formula	method	remark	standard deviation over samples of the long-range migration barrier from the deepest site, charge +2 [eV]
V_O in amorphous In-Ga-Zn-O (In:Ga:Zn = 1:3:2 at. ratio)	HISS	a learned potential made the glass; not checked against measurements	0.25